First-principles data

CaY3In8 (R3m, rhombohedral) / MACE-MPA-0 (machine-learned potential) / volume: 25.8 A^3/atom
Zn2BiSbN4 (Pmn21) / GGA-PBEsol / volume: 14.4 A^3/atom
SrAu2P (I-4m2, tetragonal) / r2SCAN meta-GGA / volume: 23.0 A^3/atom
Sr3In2As4 (C2/m, monoclinic) / SevenNet-l3i5 (machine-learned potential) / volume: 31.8 A^3/atom
Cd3Zn2Se3S2 (Cm, monoclinic) / r2SCAN meta-GGA / volume: 24.8 A^3/atom
Pb2Ta15O32 (R-3, rhombohedral) / GGA-PBEsol / volume: 12.6 A^3/atom
NaAgC2 (P4/mmm) / r2SCAN meta-GGA / volume: 18.3 A^3/atom
CN (Pnnm, orthorhombic) / PET-MAD-S 1.6+D3(BJ) (machine-learned potential) / volume: 6.1 A^3/atom
VW8Mo4 (R-3m, rhombohedral) / PET-OMat-S (machine-learned potential) / volume: 15.8 A^3/atom
ordered InSe0.5S0.5 (P6_3mc, hexagonal) / r2SCAN+D3(BJ)-ATM+SOC / volume: 28.1 A^3/atom
SnGe2SiSeS7 (P1) / HSE06 hybrid DFT / volume: 25.9 A^3/atom
L21 NbNi2Ga / GGA-PBEsol / volume: 12.9 A^3/atom
HfTi2VO8 (Immm, orthorhombic) / r2SCAN meta-GGA / volume: 10.8 A^3/atom
CsKSc2Te4 (C2/m, monoclinic) / GGA-PBEsol / volume: 33.1 A^3/atom
TiP4 (Cmmm, orthorhombic) / rMS-RPBEl / volume: 16.3 A^3/atom
Hf2NbMoC4 (R3m) / r2SCAN meta-GGA / volume: 11.6 A^3/atom